Q: What does r²SCAN+rVV10 give for a sheet of Bi2Sb2Ga2Te9 in C2/m (2 layers)?
A: The ionization potential is 4.99 eV.

Q: What does LDA give for the (101) surface of MgIn2Po4 in I-42m (17.1 Å film)?
A: The ionization potential is 4.87 eV.

Q: What does r²SCAN+D3(BJ) give for the (001) surface plane of K2CdSnS4 in I-42m (6.7 Å thick film)?
A: The ionization potential is 6.45 eV.

Task: estimate the LDA result for the (110) surface plane of In2AlP3 in Cmc21 (8.0 Å thick film).
Answer: ionization potential 5.72 eV

Task: estimate the r2SCAN result for a nanosheet of At.
Answer: ionization potential 5.95 eV

Q: What does N12 give for a nanosheet of CdPSe2S?
A: The ionization potential is 5.58 eV.

Q: What does r2SCAN give for the (11-20) surface plane of YScCS in P63mc (5.3 Å thick film)?
A: The ionization potential is 3.63 eV.

Q: What does LDA give for the (100) surface plane of Mg2C3 in C2/m (14.0 Å thick film)?
A: The ionization potential is 4.31 eV.

Q: What does HSE06 give for the (001) surface plane of PBr5 in Pbcm (8.4 Å thick film)?
A: The ionization potential is 6.62 eV.

Task: estimate the PBEsol result for the (11-20) surface plane of InAlO3 in R3c (7.7 Å thick film).
Answer: ionization potential 6.62 eV

Q: What does HSE06 give for the (100) surface plane of InMnF3 in C2/m (10.8 Å thick film) (remark: not the ground state)?
A: The ionization potential is 5.87 eV.

Q: What does r²SCAN+rVV10 give for a neutral palladium antisite on the selenium site in a sheet of PdSeO3 (40-atom supercell) (remark: doubtful)?
A: The ionization potential is 5.11 eV.

Q: What does HISS give for the (010) surface plane of Mg2ZnO3 in Ama2 (11.9 Å thick film)?
A: The ionization potential is 7.21 eV.

Q: What does vdW-DF-C09 give for the (010) surface plane of LiCdInSe3 in Cm (4.2 Å thick film)?
A: The ionization potential is 6.11 eV.

Q: What does r²SCAN+rVV10 give for the (10-10) surface plane of VMoF6 in R-3 (4.5 Å thick film)?
A: The ionization potential is 6.25 eV.

Q: What does r2SCAN give for the (11-20) surface of MgLa2VO6 in R-3 (5.5 Å film)?
A: The ionization potential is 3.62 eV.

Q: What does PBEsol give for the (010) surface plane of RbHgF2Br in P21/m (9.7 Å thick film)?
A: The ionization potential is 6.28 eV.

Task: estimate the PBEsol result for the (100) surface plane of RbAuSe in Cmcm (10.1 Å thick film).
Answer: ionization potential 4.23 eV

Task: estimate the vdW-DF-cx result for the (11-20) surface plane of Al3BN2P2 in P3m1 (6.6 Å thick film).
Answer: ionization potential 5.10 eV

Task: estimate the r2SCAN result for the (101) surface plane of FeIn2Se4 in I-42m (10.3 Å thick film).
Answer: ionization potential 5.17 eV

Q: What does r2SCAN give for the (100) surface of Zr2N2O in I4/mmm (10.0 Å film)?
A: The ionization potential is 4.80 eV.

Task: estimate the r²SCAN+D3(BJ)-ATM result for a nanosheet of ZrS2Br2 in P-1 (thickness of 4 layers).
Answer: ionization potential 6.29 eV

Task: estimate the HSE06 result for the (010) surface plane of RhNbO4 in P2/c (5.7 Å thick film).
Answer: ionization potential 8.00 eV

Q: What does vdW-DF-cx give for the (100) surface of NaBGeO4 in I-4 (7.2 Å film)?
A: The ionization potential is 5.00 eV.